Computed values

With r2SCAN+rVV10, we obtain for TbZn(111) covered by Pd$_{13}$Te$_3$(111) a separation work of 4.41 J/m², a minimum interfacial distance of 2.44 Å and a work function of Pd$_{13}$Te$_3$ minus that of TbZn of 1.94 eV.

With r2SCAN+rVV10, we obtain for TiSi$_2$(010) [Fddd] covered by Ti$_9$Se$_2$(010), fit 2 a separation work of 2.32 J/m², a minimum interfacial distance of 2.49 Å and a work function of Ti$_9$Se$_2$ minus that of TiSi$_2$ of -0.301 eV.